With r2SCAN+U+rVV10, we obtain for spinel Co2GeO4 an energy of formation of -1.6 eV per atom.